O(2×2)/Ru(0001) surface with hcp-site O at 1/4 ML coverage, surface Ru atom (bonded to 9 Ru, and to C of the adsorbate; 1.1 Å below the adsorbate-free surface's top heavy atom) beside reacted COS (split into CO (on Ru) and S (on Ru)), adsorbed at a surface density of 0.99 × 10¹⁴ per cm² by r²SCAN on r²SCAN+rVV10 geometries (remark: other products may be lower) → ground-state q_Bader(Ru) 0.11 e, q_Bader(Ru) with the core hole (hole charge included) -0.20 e